ditantalum silicide [Pnma], neutral Si on the Ta site (9-fold site), supercell of 24 atoms, under silicon-rich conditions / revTPSS (remark: doubtful: it includes the strain energy of another functional's geometry) / energy of formation 1.45 eV